First-principles data

formula; system; functional; remark; result
Ge (Fd-3m) substitutionally doped with 1.4×10²¹ cm⁻³ In (3.12 at.%); periodic array of neutral dopants, at the undoped r2SCAN lattice, no spin-orbit coupling, conduction band edge taken at L; TASK on r²SCAN geometries; not checked against measurements; "undoped-host Γ-valley offset EΓ − Ec -0.077 eV; Γ-valley energy relative to the conduction band edge (doped minus undoped) 0.017 eV; EΔ − E_CBM (undoped, valley at k = 0.81 kX) 0.439 eV; change in E_valley − Ec on doping for the conduction valley at k = 0.81 ΓX -0.029 eV"
Ge:In (Fd-3m, [In] = 8.1×10²⁰ cm⁻³, 1.85% of Ge sites); periodic array of neutral dopants, at the undoped r2SCAN lattice, no spin-orbit coupling, conduction band edge taken at L; HSE06 on r²SCAN geometries; not checked against measurements; "undoped-host Γ-valley offset EΓ − Ec -0.035 eV; Γ-valley energy relative to the conduction band edge (doped minus undoped) 0.001 eV; EΔ − E_CBM (undoped, valley at k = 0.81 kX) 0.318 eV; change in E_valley − Ec on doping for the conduction valley at k = 0.81 ΓX -0.016 eV"
Ge:Si (Fd-3m, [Si] = 2.0×10²⁰ cm⁻³, 0.463% of Ge sites); periodic array of neutral dopants, at the undoped r2SCAN lattice, no spin-orbit coupling, conduction band edge taken at L; TASK on r²SCAN geometries; not checked against measurements; "undoped-host Γ-valley offset EΓ − Ec -0.077 eV; Γ-valley energy relative to the conduction band edge (doped minus undoped) 0.007 eV; EΔ − E_CBM (undoped, valley at k = 0.81 kX) 0.439 eV; change in E_valley − Ec on doping for the conduction valley at k = 0.81 ΓX -0.006 eV"
Ge (Fd-3m) with Te on 1.56% of the Ge sites (6.8×10²⁰ cm⁻³); periodic array of neutral dopants, at the undoped r2SCAN lattice, no spin-orbit coupling, conduction band edge taken at L; r2SCAN; not checked against measurements; "undoped-host Γ-valley offset EΓ − Ec -0.062 eV; Γ-valley energy relative to the conduction band edge (doped minus undoped) 0.035 eV; EΔ − E_CBM (undoped, valley at k = 0.81 kX) 0.346 eV; change in E_valley − Ec on doping for the conduction valley at k = 0.81 ΓX -0.082 eV"
Ge (Fd-3m) substitutionally doped with 1.4×10²¹ cm⁻³ Tl (3.12 at.%); periodic array of neutral dopants, at the undoped r2SCAN lattice, no spin-orbit coupling, conduction band edge taken at L; r2SCAN; not checked against measurements; "undoped-host Γ-valley offset EΓ − Ec -0.062 eV; Γ-valley energy relative to the conduction band edge (doped minus undoped) -0.007 eV; EΔ − E_CBM (undoped, valley at k = 0.81 kX) 0.346 eV; change in E_valley − Ec on doping for the conduction valley at k = 0.81 ΓX -0.001 eV"
Ge:N (Fd-3m, [N] = 6.8×10²⁰ cm⁻³, 1.56% of Ge sites); periodic array of neutral dopants, at the undoped r2SCAN lattice, no spin-orbit coupling, conduction band edge taken at L; TASK on r²SCAN geometries; not checked against measurements; "undoped-host Γ-valley offset EΓ − Ec -0.077 eV; EΔ − E_CBM (undoped, valley at k = 0.81 kX) 0.439 eV"
Ge (Fd-3m) with Sb on 1.56% of the Ge sites (6.8×10²⁰ cm⁻³); periodic array of neutral dopants, at the undoped r2SCAN lattice, no spin-orbit coupling, conduction band edge taken at L; r2SCAN; not checked against measurements; "undoped-host Γ-valley offset EΓ − Ec -0.062 eV; Γ-valley energy relative to the conduction band edge (doped minus undoped) 0.020 eV; EΔ − E_CBM (undoped, valley at k = 0.81 kX) 0.346 eV; change in E_valley − Ec on doping for the conduction valley at k = 0.81 ΓX -0.017 eV"
Ge:Sb (Fd-3m, [Sb] = 2.0×10²⁰ cm⁻³, 0.463% of Ge sites); periodic array of neutral dopants, at the undoped r2SCAN lattice, no spin-orbit coupling, conduction band edge taken at L; LAK on r²SCAN geometries; not checked against measurements; "undoped-host Γ-valley offset EΓ − Ec 0.032 eV; Γ-valley energy relative to the conduction band edge (doped minus undoped) 0.006 eV; EΔ − E_CBM (undoped, valley at k = 0.81 kX) 0.301 eV; change in E_valley − Ec on doping for the conduction valley at k = 0.81 ΓX -0.006 eV"